compound & system & method & remark & ionisation energy (face with the higher vacuum level) [eV] & ionisation energy (face with the lower vacuum level) [eV] & electron affinity (face with the higher vacuum level) [eV] & electron affinity (face with the lower vacuum level) [eV] & computed band gap (counting any surface states) [eV] \\
\hline
freestanding (011)-oriented monoclinic Hf$_{0.5}$Zr$_{0.5}$O$_{2}$ (P21/c) thin film with a thickness of 8 cation layers & Hf and Zr on alternating planes, each surface covered with 1 HCl per 38 Å² cell & r2SCAN+rVV10 & not checked against measurements; sensitive to the arrangement of H; the k-mesh can miss a band edge & 8.04 & 7.95 & 3.66 & 3.57 & 4.38 \\